First-principles data

r²SCAN run on IrLu3O7 (space group #11), 193Ir Mössbauer effect finished: isomer shift against Ir metal (Ir) = 0.14 mm/s, quadrupole splitting (Ir) = 3.03 mm/s, field gradient Vzz (Ir) = 18.5 ×10²¹ V/m², field gradient's asymmetry (Ir) = 0.61
HSE06 + spin-orbit coupling run on TiPbO4 (space group #109), conduction-band electrons finished: highest power factor over relaxation time (300 K) = 5.7 ×10¹⁰ W/(m K² s), highest power factor over relaxation time (600 K) = 19 ×10¹⁰ W/(m K² s), highest power factor over relaxation time (900 K) = 38 ×10¹⁰ W/(m K² s)
r²SCAN run on Ta2Ir2Au (space group P4/mbm), 197Au Mössbauer spectrum finished: quadrupole splitting (Au) = 1.66 mm/s, field gradient Vzz (Au) = 15.6 ×10²¹ V/m², field gradient's asymmetry (Au) = 0.00
r²SCAN run on AgCd2GaO4 (space group I-42m) finished: rms displacement at 298 K (O, c) = 0.137 Å, rms displacement at 298 K (O, perpendicular to c) = 0.115 Å